r²SCAN+rVV10 predicts that a free-standing Hf0.5Zr0.5O2 slab (parent phase: monoclinic P21/c, orientation: (-111), cation layers: 2) (layered Hf/Zr ordering, 4 adsorbed H2O per face, 44 Å² surface cell) (remark: this method missed its lab check) has an E_surf (mean of both faces, relative to the crystal and free H2O at 0 K) of -0.40 J/m2 and an adsorption energy per H2O relative to the bare film (negative if favorable) of -1.224 eV. scalar-relativistic ωB97M-V predicts that an isolated pair of neutral Kr and Pb atoms (lowest electronic state found, classical scattering by the repulsive part of the potential, by centre-of-mass energy) (remark: not checked against measurements) has a transport cross section at 100 eV of 5.64 Å², a transport cross section at 300 eV of 3.53 Å², a transport cross section at 1000 eV of 1.99 Å² and a transport cross section at 3000 eV of 1.08 Å². rev-vdW-DF2 predicts that the band of the bend of OH bonded to Hf (one mode per cell) at the reacting site before the step OH* + aniline → NHPh* + H2O on hydroxylated monoclinic HfO2(-111), with 2.3 terminal OH and 2.3 bridging OH per nm² (1.3 nm² cell) (remark: such values missed their lab check in r2SCAN+rVV10) has a harmonic normal-mode frequency of 679 cm-1. rev-vdW-DF2 gives CH2CC adsorbed on Co(0001) a total net Bader charge summed over the adsorbate atoms of -0.84 e, an adsorption-induced work function shift Δφ for a surface area of 0.85 nm² per adsorbate of -0.30 eV and a highest unscaled harmonic adsorbate frequency ω_max of 3070 cm-1. PBEsol ΔSCF on r²SCAN+rVV10 geometries predicts that a Si atom (in H4NSi3; bonded to H and N, and to O and Ir of the surface) of reacted trisilylamine (split into H4NSi3 (on Ir and O) and 5 × H (on Ir)) on Ir(111) slab with a p(2×2) array of O adatoms in threefold fcc positions (¼ monolayer) (at a coverage of 0.98/nm²) (remark: not checked against measurements; other products may be lower) has a vacuum-referenced Si 2p3/2 BE shift (adsorbate-free substrate's work function added) from the gas-phase SiH3(NSi2H6) value for Si with bonds to 3 H and N of -0.98 eV. r²SCAN+rVV10 predicts that Pd_3 cluster on monolayer MoS2 (most stable of the structures adsorbed flat) has a shortest Pd-Pd bond length in the cluster of 2.88 Å, a shortest bond length to surface S of 2.25 Å, a net Bader charge of the cluster of 0.42 e, a ms of the cluster (Hirshfeld, net) of 0.0 μB and a cluster adhesion energy referenced to the unrelaxed gas-phase cluster in its supported shape (positive means bound) of 5.24 eV. a collision-limit estimate on ωB97M-V//PBE0-D3(BJ) predicts that the gas-phase reaction [Ga(NCO)3]2 → 2 Ga(NCO)3 (remark: not checked against measurements) has an upper bound on log10(k∞/s⁻¹) at 200 °C of 2.0, an upper bound on log10(k∞/s⁻¹) at 300 °C of 4.9 and an upper bound on log10(k∞/s⁻¹) at 400 °C of 7.0. ωB97M-V//ωB97X-D3(BJ) gives the gas-phase dissociation Rh(hfac)(C2H4)⁺ → Rh(hfac) + C2H4⁺ (hfac: hexafluoroacetylacetonato) (remark: not checked against measurements; a ground state's spin is unsure) an energy of dissociation at 0 K of 4.01 eV. B2GP-PLYP-D3(BJ)//ωB97X-D3(BJ) predicts that the gas-phase dissociative electron attachment e⁻ + SiBr(OMe) → Si(OMe) + Br⁻ (remark: not checked against measurements) has a thermochemical threshold at 0 K of 0.68 eV. HSE06 on r²SCAN geometries gives an O atom (bonded to 3 Zn; 3.82 Å from the defect) at interstitial H (charge -1; as a hydroxyl; nearest metals Zn at 2.4 Å, Zn at 2.4 Å, Zn at 2.6 Å, Zn at 2.6 Å and Zn at 2.7 Å) in amorphous Ga-Zn oxide (Ga:Zn = 1:5) (remark: such values missed their lab check; a learned potential made the glass; metals trap two of the electrons, and in HSE06 such forms are almost never as stable as charge +1; includes a lasting rearrangement of the glass) a nuclear quadrupole coupling constant C_Q of ¹⁷O of 4.22 MHz. r2SCAN meta-GGA gives an O atom (neighbours Ga at 1.87 Å (which has 3 O), Zn at 1.94 Å (4 O), Zn at 1.98 Å (4 O), Zn at 2.21 Å (4 O); 3.04 Å from the defect) at an O vacancy (charge +1; the missing O was bonded to 2 Ga and 1 Zn; nearest metals Ga at 1.7 Å, Zn at 1.9 Å, Zn at 2.5 Å, Ga at 3.2 Å and Zn at 3.6 Å) in gallium zinc oxide (amorphous, 1 Ga per 2 Zn) (remark: a learned potential made the glass; this form is never the stable one in HSE06) a s-orbital spin population in the atom's PAW sphere of 0.005 electrons and a spin-up minus spin-down p occupancy of the atom's PAW sphere of 0.050 electrons. r²SCAN+rVV10 gives the reaction GaCl3(g) → GaCl2* + Cl* (dissociative adsorption) at two neighbouring rebonded atoms at a step's foot (bare Si and bare Si) on otherwise H-covered Si(001)-2×1 with rebonded SB steps (4.73 nm² cell) a Ga-Si bond length of the newly formed bond in the product of 2.38 Å and a Cl-Si bond length of the newly formed bond in the product of 2.12 Å.